DFT results

crystal  space group  case  functional  remark  result
Zn$_{7}$S$_{5}$Se$_{2}$  R3m  -  Stillinger-Weber (force field)  -  lowest optical phonon frequency at Γ (imaginary shown as negative) 34.63 cm^-1
SrAg$_{2}$As$_{2}$  P4/nmm  at the lattice parameters of SrPt$_{2}$As$_{2}$  GGA-PBEsol  doubtful  average DOS within approximately ±0.2 eV of the Fermi level 0.373 states/eV per atom
MgNbMo$_{2}$  P2/m  -  GGA-PBEsol  -  lowest optical phonon frequency at Γ (imaginary shown as negative) 113.6 cm^-1
PbSiCSn  Pmm2  +2% uniaxial deformation along [010]  rev-vdW-DF2  -  average DOS within approximately ±0.2 eV of the Fermi level 0.285 states/eV per atom; Fermi velocity averaged over the Fermi surface 8.527 10⁵ m/s; uniaxial stress (tension positive) 1.548 GPa
MgNi$_{2}$O$_{3}$  P$\bar{3}$m1  -1% biaxial strain parallel to (0001)  GGA-PBEsol  without LO-TO splitting  highest phonon wavenumber at q = 0 (without LO–TO splitting) 541 cm^-1
potassium tetrafluoroindate  I$\bar{4}$m2  -  GGA-PBEsol  -  ΔE$_{f}$ -2.5 eV atom⁻¹
Li$_{2}$NbBiO$_{6}$  R3  -  r²SCAN  doubtful: it includes the strain energy of another functional's geometry  ΔE$_{f}$ -2.0 eV atom⁻¹
NbSnS$_{3}$Se  P3m1  -  GGA-PBE  doubtful: it includes the strain energy of another functional's geometry  ΔE$_{f}$ -0.6 eV atom⁻¹